According to r2SCAN with a full core hole, the mean spectrum of 8 random O atoms in a-InGaZnO4 (defect-free quenched configuration #6, spectral broadening 1 eV, measured ZnO peak used as the energy calibration standard) (remark: not checked against measurements; a learned potential made the glass) has a peak cross-section of the O K-edge absorption (the only peak) of 1.04 Mb. According to r2SCAN+rVV10, the reaction Si-O + HF → Si-F + H-O of one molecule with one Si-O bond in a-SiO2 after densification (at one 1.64 Å bond picked for a low product, with the attacked Si bonded to 4 O, and the leaving O to 2 Si at an angle of 123° to the bond, before the molecule comes) (remark: the glass is a bond-switching model) has a Bader charge of the attacked Si of 3.26 e and a Bader charge of the leaving O of -1.62 e. According to r2SCAN+rVV10//rev-vdW-DF2, cyclo[C(C(CH2)2)CH(O)CHC(C)CHCH] adsorbed on Ru(0001) (remark: the same calculation in rev-vdW-DF2 missed its lab check) has a formation energy (against CH4(g), H2O(g) and H2(g)) of 9.49 eV. According to PBE0-D3(BJ), gaseous HfF4(C2H4) has a shortest Hf-F distance (centre to ligand) of 1.887 Å, a longest Hf-F distance (centre to ligand) of 1.900 Å, a Hf-C distance (centre to ligand) of 3.002 Å, an intrinsic atomic orbital charge on the central Hf of 1.94 e and a Bader charge on the central Hf of 2.80 e. According to harmonic transition-state theory on r2SCAN+rVV10//rev-vdW-DF2, N2* dissociation to 2 N* on Mo(110) pre-covered with 23.2 B atoms/nm² (periodic surface cell of 1.12 square nanometres) (remark: the same calculation in rev-vdW-DF2 missed its lab check on clean surfaces' barriers) has a log10 of the forward rate constant in s⁻¹ (200 °C) of 11.2, a log10 of the forward rate constant in s⁻¹ (300 °C) of 11.6, a log10 of the forward rate constant in s⁻¹ (400 °C) of 11.8, a log10 of the backward rate constant in s⁻¹ (300 °C, per site at unit coverages) of -9.4 and a log10 of the reaction probability per collision from the gas (300 °C) of -3.6. At the PBEsol ΔSCF on r2SCAN+rVV10 geometries level, a surface Hf atom (bonded to 4 F and 4 O; 2.2 Å below the adsorbate-free surface's top heavy atom) beside reacted AlMe3 (split into CH3Al (on F) and C2H6 (with no bond to the surface)) on fluorinated monoclinic HfO2(-111), with 18.3 F per nm² (coverage 0.76 per nm²) (remark: its lab check passed, but had no case like this; the surface is metastable, as it has a lower form; its calibration, in a metal, may not carry over; other products may be lower; less sure, as electrons probably drifted into a level that the hole pulls down; less sure for a transition metal in a compound) shows a core-level Hf 4f7/2 binding energy (from the vacuum level of the adsorbate-free surface, calibrated to one measured line) of 24.33 eV.